Compound & System & Method & Remark & log10(reaction probability per collision from the gas) at 300 °C, site blocking by the layer ignored \\
\hline
the reaction BH3* → BH2* + H* on Mo(110) precovered with 6.2 I per nm² & 1.12 nm² cell & harmonic transition-state theory on optB88-vdW//rev-vdW-DF2 & the same calculation in rev-vdW-DF2 missed its lab check on clean surfaces' barriers; any barrier to entering the layer is left out & 0.0 \\
IrCl(CO)3* dissociation to Ir(CO)3* + Cl* on CH3/Ir(111) with 5.8 CH3 species/nm² & A = 1.03 nm² & harmonic transition-state theory on RPBE//rev-vdW-DF2 & no saddle, as the path falls straight to the products; may be too fast, as any rise to the separated fragments isn't counted & -10.9 \\
surface reaction (CH3)3CNH2* → CH3C(CH2)(CH3)NH2* + H* over Ru(0001) in the presence of 2.5 adsorbed acac groups per nm² & 1.59 nm² cell, acac: acetylacetonate & harmonic transition-state theory on rev-vdW-DF2 & this method missed its lab check on clean surfaces' barriers; any barrier to entering the layer is left out; may be too fast, as any rise to the separated fragments isn't counted & -1.5 \\
dissociation of adsorbed HCHO into adsorbed HCO and H on the Rh(111) surface precovered with 1.9 MeCp ligands per nm² & A = 1.57 nm² & harmonic transition-state theory on r2SCAN+rVV10//rev-vdW-DF2 & the same calculation in rev-vdW-DF2 missed its lab check on clean surfaces' barriers; any barrier to entering the layer is left out; the slab's lower magnetic state isn't used & 0.0 \\